DFT results

amorphous In2O3, O atom (bonded to 4 In at 2.08 to 2.41 Å), defect-free, quenched sample 4
functional: HSE06 on r²SCAN geometries
remark: such values missed their lab check; a learned potential made the glass
¹⁷O quadrupolar coupling constant C_Q: -3.19 MHz

a-InGaZnO$_4$ (low density, 4.75 g/cc), O atom (bonded to 1 In, 1 Ga and 1 Zn at 1.83 to 2.10 Å), pristine, quenched model 2
functional: r²SCAN with semicore states
remark: such values missed their lab check; a learned potential made the glass
¹⁷O quadrupolar coupling constant C_Q: 3.22 MHz

amorphous In-Ga oxide (In:Ga = 3:1), O atom (bonded to 2 In and 1 Ga; 2.58 Å from the defect) at an O vacancy (charge +2; the missing O was bonded to 4 In and 1 Ga; nearest metals Ga at 2.2 Å, In at 2.2 Å, In at 2.4 Å, In at 2.5 Å and In at 2.6 Å)
functional: LAK on r²SCAN geometries
remark: such values missed their lab check; a learned potential made the glass; includes a lasting rearrangement of the glass
¹⁷O quadrupolar coupling constant C_Q: 4.36 MHz

amorphous indium gallium zinc oxide with an atomic ratio of In:Ga:Zn = 1:2:1, O atom (neighbours Ga at 1.95 Å (which has 5 O), Ga at 2.09 Å (5 O), In at 2.13 Å (4 O), In at 2.32 Å (6 O); 2.85 Å from the defect) at interstitial H (charge -1; as H on metal; nearest metals In at 1.8 Å, In at 2.6 Å, In at 3.2 Å, In at 3.4 Å and Ga at 3.4 Å)
functional: LAK on r²SCAN geometries
remark: such values missed their lab check; a learned potential made the glass; usually not the lowest form at this charge
¹⁷O quadrupolar coupling constant C_Q: -2.73 MHz
EFG asymmetry parameter η: 0.32

amorphous indium gallium zinc oxide with an atomic ratio of In:Ga:Zn = 2:1:1, O atom (neighbours Ga at 1.94 Å (which has 5 O), Zn at 1.98 Å (4 O), In at 2.29 Å (5 O), In at 2.33 Å (5 O); 2.51 Å from the defect) at an O vacancy holding one H (charge +1; as H on metal; the missing O was bonded to 1 In, 1 Ga and 1 Zn; nearest metals Ga at 1.7 Å, Zn at 2.1 Å, In at 2.1 Å, In at 3.6 Å and In at 3.8 Å)
functional: DFT (r2SCAN)
remark: such values missed their lab check; a learned potential made the glass
¹⁷O quadrupolar coupling constant C_Q: -3.27 MHz
EFG asymmetry parameter η: 0.61

amorphous indium gallium zinc oxide with an atomic ratio of In:Ga:Zn = 3:1:2, O atom (bonded to 3 Ga; 3.04 Å from the defect) at interstitial H (charge -1; as a hydroxyl; nearest metals Ga at 2.5 Å, In at 2.8 Å, Zn at 2.8 Å, Zn at 3.2 Å and Ga at 3.3 Å)
functional: HSE06 on r²SCAN geometries
remark: such values missed their lab check; a learned potential made the glass; it may ionize in a larger cell; metals trap two of the electrons, and in HSE06 such forms are almost never as stable as charge +1
¹⁷O quadrupolar coupling constant C_Q: 6.26 MHz

amorphous indium gallium zinc oxide with an atomic ratio of In:Ga:Zn = 1:4:1, O atom (bonded to 2 Ga and 1 Zn; 3.27 Å from the defect) at interstitial H (charge -1; as a hydroxyl; nearest metals Ga at 2.4 Å, Ga at 2.4 Å, Ga at 2.5 Å, In at 2.7 Å and In at 2.9 Å)
functional: LAK on r²SCAN geometries
remark: such values missed their lab check; a learned potential made the glass; metals trap two of the electrons, and in HSE06 such forms are almost never as stable as charge +1; includes a lasting rearrangement of the glass
¹⁷O quadrupolar coupling constant C_Q: 4.73 MHz

amorphous indium gallium zinc oxide with an atomic ratio of In:Ga:Zn = 2:1:3, O atom (bonded to 1 In, 1 Ga and 2 Zn; 3.90 Å from the defect) at an O vacancy (charge +2; the missing O was bonded to 2 In and 2 Zn; nearest metals Zn at 2.5 Å, Zn at 2.5 Å, In at 2.5 Å, In at 3.0 Å and Zn at 3.1 Å)
functional: LAK on r²SCAN geometries
remark: such values missed their lab check; a learned potential made the glass
¹⁷O quadrupolar coupling constant C_Q: -1.96 MHz

amorphous Ga-Zn oxide (Ga:Zn = 1:5), O atom (bonded to 4 Zn at 1.89 to 2.19 Å), defect-free, quenched sample 1
functional: r²SCAN with semicore states
remark: such values missed their lab check; a learned potential made the glass
¹⁷O quadrupolar coupling constant C_Q: -3.20 MHz

amorphous indium gallium oxide with an atomic In:Ga ratio of 2:1, O atom (bonded to 3 In and 1 Ga; 3.08 Å from the defect) at interstitial H (charge +1; as a hydroxyl; nearest metals Ga at 2.4 Å, In at 2.7 Å, Ga at 2.8 Å, Ga at 3.0 Å and In at 3.2 Å)
functional: DFT (r2SCAN)
remark: such values missed their lab check; a learned potential made the glass
¹⁷O quadrupolar coupling constant C_Q: 2.65 MHz
EFG asymmetry parameter η: 0.15

amorphous indium gallium zinc oxide with an atomic ratio of In:Ga:Zn = 1:3:6, O atom (bonded to 1 In, 1 Ga and 1 Zn at 1.82 to 2.09 Å), pristine, quenched model 4
functional: LAK on r²SCAN geometries
remark: such values missed their lab check; a learned potential made the glass
¹⁷O quadrupolar coupling constant C_Q: 4.49 MHz

amorphous In-Ga-Zn oxide (In:Ga:Zn = 4:2:3), O atom (bonded to 1 In, 1 Ga and 1 Zn; 3.14 Å from the defect) at an O vacancy (charge +2; the missing O was bonded to 1 In, 1 Ga and 2 Zn; nearest metals Zn at 2.1 Å, In at 2.5 Å, Ga at 2.6 Å, Zn at 2.7 Å and Zn at 3.5 Å)
functional: DFT (r2SCAN)
remark: such values missed their lab check; a learned potential made the glass; includes a lasting rearrangement of the glass
¹⁷O quadrupolar coupling constant C_Q: 6.09 MHz
EFG asymmetry parameter η: 0.24

amorphous indium zinc oxide with an atomic In:Zn ratio of 1:3, O atom (bonded to 2 In and 2 Zn; to 3 In and 1 Zn without the defect; 2.83 Å from the defect) at an O vacancy (charge +2; the missing O was bonded to 2 In and 2 Zn; nearest metals In at 1.6 Å, Zn at 2.8 Å, In at 2.8 Å, Zn at 3.2 Å and Zn at 3.2 Å)
functional: DFT (r2SCAN)
remark: such values missed their lab check; a learned potential made the glass; includes a lasting rearrangement of the glass
¹⁷O quadrupolar coupling constant C_Q: 2.36 MHz
EFG asymmetry parameter η: 0.20

amorphous Ga$_2$O$_3$ (a-Ga$_2$O$_3$), O atom (bonded to 3 Ga; 3.00 Å from the defect) at an O vacancy holding one H (charge +1; as H on metal; the missing O was bonded to 3 Ga; nearest metals Ga at 1.8 Å, Ga at 2.0 Å, Ga at 2.9 Å, Ga at 3.0 Å and Ga at 3.4 Å)
functional: DFT (r2SCAN)
remark: such values missed their lab check; a learned potential made the glass
¹⁷O quadrupolar coupling constant C_Q: 4.29 MHz
EFG asymmetry parameter η: 0.36

amorphous indium gallium zinc oxide with an atomic ratio of In:Ga:Zn = 2:1:2, O atom (bonded to 2 In and 1 Ga at 1.83 to 2.09 Å), pristine, quenched model 3
functional: r²SCAN with semicore states
remark: such values missed their lab check; a learned potential made the glass
¹⁷O quadrupolar coupling constant C_Q: 5.45 MHz

amorphous indium gallium zinc oxide with an atomic ratio of In:Ga:Zn = 1:3:2, O atom (bonded to 1 In, 1 Ga and 1 Zn; 3.15 Å from the defect) at interstitial H (charge -1; as a hydroxyl; nearest metals Ga at 2.4 Å, In at 2.7 Å, In at 2.8 Å, Ga at 3.1 Å and Zn at 3.4 Å)
functional: DFT (r2SCAN)
remark: such values missed their lab check; a learned potential made the glass; metals trap two of the electrons, and in HSE06 such forms are almost never as stable as charge +1
¹⁷O quadrupolar coupling constant C_Q: 6.05 MHz
EFG asymmetry parameter η: 0.30

amorphous indium gallium zinc oxide with an atomic ratio of In:Ga:Zn = 1:1:2, O atom (bonded to 1 Ga and 2 Zn at 1.83 to 1.95 Å), pristine, quenched model 4
functional: LAK on r²SCAN geometries
remark: such values missed their lab check; a learned potential made the glass
¹⁷O quadrupolar coupling constant C_Q: 4.61 MHz

amorphous indium gallium oxide with an atomic In:Ga ratio of 1:2, O atom (bonded to 3 Ga at 1.84 to 1.88 Å), pristine, quenched model 1
functional: HSE06 on r²SCAN geometries
remark: such values missed their lab check; a learned potential made the glass
¹⁷O quadrupolar coupling constant C_Q: 6.25 MHz

amorphous indium gallium oxide with an atomic In:Ga ratio of 1:1, O atom (neighbours Ga at 1.88 Å (which has 4 O), Ga at 2.05 Å (5 O), In at 2.27 Å (6 O), In at 2.44 Å (6 O); 3.56 Å from the defect) at interstitial H (charge -1; as H on metal; nearest metals In at 1.9 Å, In at 2.0 Å, Ga at 2.6 Å, In at 2.9 Å and Ga at 3.4 Å)
functional: DFT (r2SCAN)
remark: such values missed their lab check; a learned potential made the glass; usually not the lowest form at this charge; includes a lasting rearrangement of the glass; the sign means little, as η is near 1
¹⁷O quadrupolar coupling constant C_Q: -3.78 MHz
EFG asymmetry parameter η: 0.92

amorphous indium gallium zinc oxide with an atomic ratio of In:Ga:Zn = 3:1:1, O atom (bonded to 2 In, 1 Ga and 1 Zn at 1.85 to 2.30 Å), pristine, quenched model 4
functional: HSE06 on r²SCAN geometries
remark: such values missed their lab check; a learned potential made the glass
¹⁷O quadrupolar coupling constant C_Q: -3.24 MHz